formula	space group	system	functional	remark	defect formation enthalpy ΔHf [eV]
NaC2O2	P21/c	neutral O vacancy (3-fold site), 40-atom cell, from the pure elements	r2SCAN	-	4.40
Ca2MnSnSe4	P2/m, No. 10	O_i^× defect, 32-atom supercell, elemental reference states	r2SCAN+rVV10	doubtful: it includes the strain energy of another functional's geometry	-1.17
TiVN	P3m1, No. 156	v_Ti^× defect, 27-atom supercell, elemental reference states	BEEF-vdW	doubtful: it includes the strain energy of another functional's geometry	3.78
Ga3Al3N5P	Cm, No. 8	Al_i^× defect, 36-atom supercell, elemental reference states	r2SCAN	-	4.64
VCo9Al2	P4/mmm	neutral Al-on-V antisite, 48-atom cell, from the pure elements	r2SCAN	doubtful	-0.62
NiCuSn2	Pmma	neutral Cu vacancy, 32-atom cell, from the pure elements	BLYP	doubtful: it includes the strain energy of another functional's geometry	0.12
Cu2ZnSnO4	C2/m, No. 12	V_Zn^× defect, 32-atom supercell, elemental reference states	PBEsol	-	3.51
In5P2As2Sb	Cm	neutral In vacancy (next to 2 As and 2 P), 30-atom cell, from the pure elements	LDA	doubtful: it includes the strain energy of another functional's geometry	3.80
WMo3Se6Te2	Imm2	neutral W-on-Te antisite, 24-atom cell, from the pure elements	rVV10	-	4.47
In4N3P	P3m1, No. 156	V_N^× defect (site 3 of 3), 32-atom supercell, elemental reference states	PBEsol	-	1.47
ZrIrPt2	P4/mmm, No. 123	V_Zr^× defect, 32-atom supercell, elemental reference states	PET-OMat-S (machine-learned potential)	-	5.13
ordered Sn0.3125Ge0.3125Si0.375	P3m1, No. 156	V_Ge^× defect (site 3 of 5), 48-atom supercell, elemental reference states	r2SCAN+rVV10+SOC	doubtful: it includes the strain energy of another functional's geometry	-0.24
FrLiWO4	I-4	neutral Li-on-W antisite, 28-atom cell, from the pure elements	r2SCAN	doubtful: the cell's symmetry or starting geometry may have kept it from a lower structure	13.82
MgPtPdAu	Pmmm	neutral Au vacancy, 32-atom cell, from the pure elements	r2SCAN	-	1.71
Ti4CrN5	R-3m, No. 166	V_Cr^× defect, 40-atom supercell, elemental reference states	MACE-MPA-0 (machine-learned potential)	-	0.87
post-perovskite NaZnF3	Cmcm	neutral Na vacancy, 30-atom cell, from the pure elements	r2SCAN+rVV10	doubtful: it includes the strain energy of another functional's geometry	6.21